## monoclinic Al3GaN4 [C2/m], (001) biaxial strain, ε = +2%
PBEsol results
atomic volume: 10.4 Å3/atom

## cubic V4CN3 [Pm-3m], uniaxial strain ∥ [001]: -2.4%
PET-OMat-S (machine-learned potential) results
atomic volume: 8.7 Å3/atom